wurtzite AlN [P63mc], Hf on Al's site next to a vacancy of Al, charge 0, spin 1, about Cs symmetry, nucleus: N with 2 Al at 1.81 Å and 1 Hf at 1.95 Å, 3.31 Å from the atom with the most spin | PBEsol on HSE06 geometries | ¹⁴N isotropic hyperfine coupling constant 2.28 MHz | dipolar hyperfine coupling T of ¹⁴N (A∥ = A<sub>iso</sub> + 2T) 1.77 MHz | C<sub>Q</sub>(¹⁴N) -1.39 MHz | spin-up minus spin-down electron count in the atom's Voronoi cell 0.084 electrons